Computed values

Task: estimate the r2SCAN+D3(BJ) result for a neutral O vacancy (next to 2 Al and 1 Ge) in Al4GeO8 (C2/m) (26-atom cell, from the pure elements) (remark: doubtful: it includes the strain energy of another functional's geometry).
Answer: defect formation energy 6.1 eV

Q: What does DFT-PBE give for a free-standing 2D crystal of VSnS4?
A: The spin polarisation near the Fermi level is 57.43 % and the largest spin moment on one atom is 0.789 μB.

Task: estimate the DFT (LDA) result for diamond cubic Si (Fd-3m).
Answer: bulk modulus 93 GPa
Measurements on Si (Fd-3m) find a bulk modulus of 99 GPa (experimental reference value).

Task: estimate the r2SCAN+rVV10 result for TiNbSi4 (P2_1/m).
Answer: density of states within about 0.4 eV of the Fermi level 0.362 states/eV per atom

Task: estimate the DFT (r2SCAN) result for the (100) surface plane of tetragonal lanthanum oxide chloride (P4/nmm) (10.3 Å slab).
Answer: electron affinity 1.2 eV

Task: estimate the RPBE result for the (110) surface plane of Ti2HfCN2 (I4/mmm) (6.6 Å slab) (remark: doubtful: it includes the strain energy of another functional's geometry).
Answer: surface energy 1.0 J/m²

Task: estimate the DFT-PBEsol result for the (110) surface plane of ordered Hf0.5Zr0.5O2 (I4_1/a) (5.4 Å slab).
Answer: mean distance to the nearest neighbour 2.054 Å, distance between the film's outermost nuclei 4.634 Å and shortest distance between two atoms 1.958 Å

Task: estimate the DFT (LDA) result for the (10-11) surface of hcp Cd (P63/mmc) (7.1 Å film) (remark: doubtful: the cells may differ in a second way, such as a distortion that only some of them made, so their differences needn't come from the stated change).
Answer: density of states within about 0.2 eV of the Fermi level 0.392 states/eV per atom

Q: What does DFT-PBEsol give for an Au dopant on an Ir site in Nb3Ir (Pm-3n) (substituted fraction x = 1/8)?
A: The density of states within about 0.4 eV of the Fermi level is 0.803 states/eV per atom.

Task: estimate the DFT (LDA) result for a free-standing 2D crystal of HfSnS2Se2 (P2/m) (1L).
Answer: work function 6.3 eV

Task: estimate the PBE+D3(BJ) result for the (100) surface plane of argutite (germanium oxide) (4.5 Å slab).
Answer: electron affinity 6.1 eV

Q: What does DFT-PBE give for the (100) surface of Sc5AlN6 (C2/m) (20.1 Å film) (remark: doubtful: the gap is so narrow that the bands may be crossed or inverted)?
A: The calculated band gap is 0.1 eV.

Q: What does rev-vdW-DF2 give for a free-standing 2D crystal of orthorhombic antimony(III) selenide (layer count 2)?
A: The mean distance to the nearest neighbour is 2.687 Å, the height between the outermost atoms is 11.35 Å and the mean spacing of the layers is 6.057 Å.

Q: What does DFT-PBE give for the neutral Se self-interstitial in Cd4Zn2S3Se3 (P3m1) (36-atom cell, μ_i = μ_i(pure element))?
A: The defect formation energy is 1.5 eV.

Task: estimate the WC result for Sn2GeSi3N8 (Pm) (remark: doubtful: it includes the strain energy of another functional's geometry).
Answer: energy of mixing from Sn3Si3N8 and Ge3Si3N8 in the Pm structure 18.94 meV/atom

Task: estimate the DFT (r2SCAN) result for a neutral Hf monovacancy in MgHf (R-3m) (calculated in a cell of 32 atoms).
Answer: density of states within about 0.4 eV of the Fermi level 0.757 states/eV per atom